V_O near the SiO$_{2}$/Si(001) interface, 5.9 Å into the amorphous SiO2 from interface 1, total charge 0, reaction: Si-Si + a free H atom → Si• + H-Si, or a bridge of H
functional: HISS
remark: one path at one site in one model; an end point may not be fully relaxed; may include a change elsewhere in the stack; not checked against measurements
final-state total energy relative to the neutral site and atomic H in vacuum: -0.78 eV